H atom loss from gaseous FeH2(CO)2 to form FeH(CO)2
functional: r2SCAN-D4//ωB97X-D3(BJ)
remark: not checked against measurements; a ground state's spin is unsure
BDE(0 K): 2.69 eV

3C-silicon carbide, C monovacancy neighboring a Si monovacancy, 3C polytype, charge +1, spin 3/2, about C3v symmetry, nucleus: Si with 4 C at 1.84 to 1.89 Å, 1.84 Å from the atom with the most spin, mean of 6 alike
functional: r2SCAN on HSE06 geometries
remark: a state with opposed spins is lower; not HSE06's ground state; the isotropic part lacks core polarization
Si-29 contact hyperfine constant: 10.9 MHz
²⁹Si dipolar hyperfine coupling T (A∥ = a_iso + 2T): 0.18 MHz

gaseous RhOCl(CO)2
functional: ωB97M-V//ωB97X-D3(BJ)
remark: the singlet is spin-contaminated, so the true gap may be twice this
singlet energy relative to the triplet: 29.0 kJ/mol

Ga atom inserted into amorphous Si2N2O, q = +2, E_F = E_g/2 above the VBM, average of the lowest-energy sites of all cells
functional: PBEsol on r2SCAN geometries
remark: not checked against measurements; a learned potential made the glass; the guest binds to a flaw of the glass in some cells; the glass settled further in some cells
solution energy referenced to bulk Ga: 3.29 eV
insertion energy relative to an isolated Ga atom: 0.23 eV

the reaction SiH2Cl* → SiHCl* + H* on Si-terminated NiSi2(111)
functional: harmonic transition-state theory on r2SCAN+rVV10//rev-vdW-DF2
remark: the same calculation in rev-vdW-DF2 missed its lab check on barriers
200 °C forward rate constant, log10(k/s⁻¹): 4.3
300 °C forward rate constant, log10(k/s⁻¹): 5.7
400 °C forward rate constant, log10(k/s⁻¹): 6.6
log10 of the reverse reaction rate per site in s⁻¹ at unit coverages and 300 °C: 6.3

Cu2O(100) with a bridging OH density of 5.6 nm⁻², as a model of the native oxide on Cu, reaction SiMe3(NMe2) → SiMe3* + NMe2* (with further changes of bonds; SiMe3(NMe2) = (dimethylamino)trimethylsilane), 1.43 nm² of surface per supercell
functional: r2SCAN+rVV10
remark: not checked against measurements; other bonds change too
reaction energy with the products still adsorbed, referenced to the separated reactants: -1.39 eV

gaseous Ti(SH)4, name: tetrakis(sulfanyl)titanium
functional: binary-encounter-Bethe (BEB) theory on Hartree-Fock orbitals with an ωB97M-V threshold
remark: not checked against measurements; Hartree-Fock's electronic state may differ from DFT's
total electron-impact ionization cross section at 70 eV: 18.5 Å²
total electron-impact ionization cross section at 100 eV: 17.5 Å²
total electron-impact ionization cross section at 200 eV: 13.3 Å²
total electron-impact ionization cross section at 500 eV: 7.54 Å²
total electron-impact ionization cross section at 1000 eV: 4.51 Å²

ruthenium [P63/mmc], indium as a solute on the (0001) face, unreconstructed vicinal (01-19) surface, close-packed A-type step (square microfacet), alternating A and B steps, average terrace width 10.5 Å, one In per 8.1 Å of step length, In adatom at an fcc hollow site on the terrace
functional: DFT (PBEsol)
height h above the ideal (unrelaxed) terrace: 2.22 Å
d_min(In-Ru): 2.77 Å

an O vacancy near the interface of amorphous Al2O3 on β-Ga2O3(-201), 1.9 Å into the amorphous Al2O3 from interface 2, at a site bonded to 3 Al
functional: hybrid DFT (HSE06)
remark: one site in one model; shallow levels aren't counted; a lower structure may be missing
stable charge across the gap of β-Ga2O3: 2 e

gas-phase ion-pair formation e⁻ + GaMe2I → GaMe2⁺ + I⁻ + e⁻
functional: B2GP-PLYP-D3(BJ)//ωB97X-D3(BJ)
remark: not checked against measurements
thermochemical onset at 0 K: 6.43 eV

the aqueous cleavage of the Si-O bond of SiH3-OH by HF2⁻, 3 further explicit waters, etchant at 1 mol/L, associative path
functional: ωB97M-V/C-PCM//B3LYP-D4
remark: this method missed its lab check; the change with temperature is unreliable
decadic logarithm of the Eyring–Polanyi rate per bond in s⁻¹ at 80 °C with etchant at 1 mol dm⁻³: 2.9

Ge_Se defect in a free-standing InSe monolayer
functional: r2SCAN+rVV10
remark: not checked against measurements
formation energy when neutral (from diamond-structure Ge and solid Se): 2.98 eV